Task: estimate the ωB97M(2) with measured sublimation enthalpies result for the reaction MoH2(EtCp)2(g) + 14 H2O(g) → Mo(s) + 14 CO(g) + 24 H2(g) (remark: the same calculation in ωB97M-V missed its lab check).
Answer: reaction enthalpy at 298 K 17.87 eV

Task: estimate the LAK ΔSCF on r2SCAN geometries result for an In atom (neighbours O at 2.06, 2.09, 2.12, 2.17 and 2.37 Å; nearest metal Zn at 2.86 Å; 3.92 Å from the defect) at an O vacancy (charge +2; the missing O was bonded to 1 In and 2 Ga; nearest metals In at 1.8 Å, Ga at 1.9 Å, Ga at 2.2 Å, Ga at 3.5 Å and Zn at 3.7 Å) in a-InGaZnO (In:Ga:Zn = 1:2:1) (remark: not checked against measurements; a learned potential made the glass; includes a lasting rearrangement of the glass; without the cell's charged background, about 0.2 eV higher per unit of positive charge).
Answer: In 3d XPS binding energy shift vs. the mean over In atoms in the defect-free film -0.13 eV

Task: estimate the r2SCAN-D4//ωB97X-D3(BJ) result for the gas-phase dissociative ionization e⁻ + AlMe3(CO) → AlMe3⁺ + CO + 2 e⁻ (remark: not checked against measurements).
Answer: Eth (thermochemical, 0 K) 9.03 eV

Task: estimate the r2SCAN+rVV10 result for one CO2 molecule in amorphous SiC:H dielectric whose H atomic fraction is 42% (represented by Si40C44H60) (at one supercell's bottleneck, with a closest O–H contact of 2.02 Å and its centre 1.73 Å from the nearest atom of the empty host) (remark: the glass is a bond-switching model; for the intact gas, which may also react with the glass).
Answer: hopping distance for the barrier crossing 2.5 angstrom, maximum net host-atom displacement Δr_max for the jump 0.4 angstrom, diffusion barrier of that individual hop from its less stable site, with coarser settings 0.23 eV and activation energy for that single hop out of the deeper well (coarser computational settings) 0.38 eV

Task: estimate the PBE0-D3(BJ)//ωB97X-D3(BJ) result for the gas-phase dissociative ionization e⁻ + GaF3(NCMe) → GaF2(NCMe)⁺ + F + 2 e⁻ (NCMe: acetonitrile) (remark: not checked against measurements).
Answer: Eth (thermochemical, 0 K) 12.20 eV

Task: estimate the DFT (LDA) result for (Ca, V)-codoped w-AlN with Ca on 16.7% and V on 8.33% of cation sites (σ = 0, single SQS configuration, Al36Ca8V4N48) (remark: not checked against measurements).
Answer: a 3.198 angstrom and c-axis lattice parameter 5.047 angstrom

Q: What does harmonic transition-state theory on rev-vdW-DF2 give for the reaction Ti(N(CH3)2)2(NH2)* → Ti(N(CH3)2)2(NH)* + H* on N/Ti-terminated TiN(100) (remark: this method missed its lab check on barriers)?
A: The log10 of the forward rate coefficient in s⁻¹ at 200 °C is 4.6, the log10 of the forward rate coefficient in s⁻¹ at 300 °C is 6.1, the log10 of the forward rate coefficient in s⁻¹ at 400 °C is 7.1 and the log10(k_rev/s⁻¹) at 300 °C, per site at unit coverages is 7.2.

Task: estimate the hybrid DFT (HSE06) result for C_{i}–B_{C} in 4H-SiC (4H polytype, charge 0, spin 1/2, on the quasi-cubic site of C, about Cs symmetry, nucleus: C with 4 Si at 1.84 to 1.91 Å, 2.62 Å from the atom with the most spin, mean of 2 alike) (remark: this charge is never the stable one).
Answer: ¹³C hyperfine tensor eigenvalue with the smallest absolute value 17.0 MHz, ¹³C hyperfine tensor eigenvalue with the second-largest absolute value 17.2 MHz, largest-magnitude principal value of the ¹³C hyperfine tensor 25.4 MHz and core spin-polarisation contribution to the ¹³C Fermi contact term -2.12 MHz

Task: estimate the HSE06 ΔSCF on r2SCAN geometries result for an O atom (neighbours Ga at 1.91 Å (which has 4 O), Ga at 1.92 Å (5 O), In at 2.18 Å (6 O); 3.41 Å from the defect) at an O vacancy (charge +2; the missing O was bonded to 4 In; nearest metals In at 2.0 Å, In at 2.2 Å, In at 2.5 Å, Ga at 3.2 Å and In at 3.5 Å) in In-Ga-O in the amorphous phase (In:Ga at. ratio 1:2) (remark: not checked against measurements; a learned potential made the glass; includes a lasting rearrangement of the glass; without the cell's charged background, about 0.2 eV higher per unit of positive charge).
Answer: O 1s XPS binding energy shift vs. the mean over O atoms in the defect-free film 0.95 eV

Task: estimate the r2SCAN+rVV10 result for an unsupported (100) nanosheet comprising 5 cationic layers of orthorhombic Pbcn-Hf0.5Zr0.5O2 (indices based on a 4.9 × 5.7 × 5.2 Å unit cell, layered Hf/Zr ordering, bare surfaces) (remark: the same calculation in HSE06 missed its lab check; the k-mesh can miss a band edge).
Answer: average bulk-referenced IP of the two surfaces 7.94 eV

Task: estimate the r2SCAN + harmonic transition-state theory result for H_{i} migration in Au [Fm-3m] (excl. tunneling effects) (remark: this method missed its lab check on activation energies).
Answer: log10 diffusivity (m²/s, T = 100 °C) -8.3, log10 diffusivity (m²/s, T = 400 °C) -7.6, log10 diffusivity (m²/s, T = 800 °C) -7.4, Arrhenius activation energy Ea of diffusion at 400 °C 0.10 eV and log10 of the diffusion pre-exponential factor D0 (m²/s) at 400 °C -6.9

Q: What does DFT (r2SCAN) give for an H atom (neighbours Ga at 1.84 Å (which has 5 O); nearest O at 2.57 and 2.64 Å; H at 0.884 Å) at an O vacancy holding two H (charge +1; as H2; the missing O was bonded to 3 Ga; nearest metals Ga at 2.2 Å, Ga at 2.2 Å, Ga at 2.5 Å, In at 3.5 Å and Ga at 3.7 Å) in In-Ga-O in the amorphous phase (In:Ga at. ratio 1:5) (remark: not checked against measurements; a learned potential made the glass; it may ionize in a larger cell; this form is never the stable one in HSE06)?
A: The ¹H Fermi contact hyperfine coupling is 171 MHz, the ¹H hyperfine interaction along the principal axis of weakest coupling is 157 MHz, the intermediate-magnitude principal value of the ¹H hyperfine tensor is 158 MHz and the largest-magnitude principal value of the ¹H hyperfine tensor is 200 MHz.